Simulation summary

Formula & Space group & System & Functional & Result \\
\hline
intermetallic TiTaRu2 & P4/mmm & on the lattice of TiWRu2 & PBE & density of states within about 0.2 eV of the Fermi level 0.787 states/eV per atom; mean Fermi velocity 4.104 10⁵ m/s \\
intermetallic Co2NiAg & P3m1 & +1% uniaxial strain along [0001] & PBEsol & density of states within about 0.2 eV of the Fermi level 1.074 states/eV per atom; spin polarisation near the Fermi level -69.52 %; largest spin moment on one atom 1.685 μB; energy relative to the unstrained cell 0.909 meV/atom; uniaxial stress, positive in tension 2.449 GPa \\